First-principles data

r²SCAN gives an O vacancy near the interface of orthorhombic Hf0.5Zr0.5O2(100) on amorphous SiO2 (1.9 Å into the amorphous SiO2 from interface 1) (remark: one site in one model; the defect moves or rebonds away from this site; a nearby site is lower; a lower state of another sort isn't counted; the same calculation in HSE06 missed its lab check) an E(+2/0) − Ev, orthorhombic Hf0.5Zr0.5O2 of 1.35 eV.